{"formula": "Al2PBr", "sg": "P-6m2", "xc": "LDA", "V/N [Å³/atom]": 24.1}
{"formula": "RuMn3N", "sg": "C2", "xc": "PET-OMat-S (machine-learned potential)", "remark": "not the ground state; doubtful: it relaxed to a cell whose proportions differ from the given one's by over 8%", "formation energy per atom [eV atom⁻¹]": 0.07}
{"formula": "TiCuBi", "sg": "P6_3/mmc", "xc": "LDA", "calculated electronic band gap [eV]": 0.00}
{"formula": "CdNi3O4", "sg": "Pm-3m", "xc": "CHGNet 0.3.0 (machine-learned potential)", "lowest ω_opt(Γ) (< 0 if imaginary) [cm^-1]": 68.80}
{"formula": "CuFeF3", "sg": "P2_1/c", "xc": "r2SCAN", "calculated k-mesh bandgap (can be wider than the actual bandgap, values under 0.1 eV given as 0) [eV]": 0.67}
{"formula": "La3Ni20P6", "sg": "Fm-3m", "xc": "PBE", "a-axis lattice constant [Å]": 11.45}
{"formula": "Li4Cl3Br", "sg": "Cmmm", "case": "-3% uniaxial strain along [100], other dimensions held", "xc": "PET-OMAD-S (machine-learned potential)", "strain energy [meV/atom]": 3.255, "uniaxial normal stress (compression negative) [GPa]": -2.111}
{"formula": "TaMoN", "sg": "I-4m2", "xc": "PET-OMAD-S (machine-learned potential)", "Voigt–Reuss–Hill shear modulus [GPa]": 141.5, "VRH-averaged elastic modulus E [GPa]": 362.4, "C11 [GPa]": 533.5, "C12 [GPa]": 103.5, "C13 [GPa]": 196.5, "C33 [GPa]": 418.1}